Computed values

With DFT (r2SCAN), we obtain for tetragonal CdZnPb2As4 (#82) (remark: without LO-TO splitting) a maximum zone-center phonon frequency (no LO-TO splitting) of 218 cm^-1. Calculations on Fe2Pd4CuPt (Cmmm) with DFT-PBEsol yield a bulk modulus K of 204 GPa.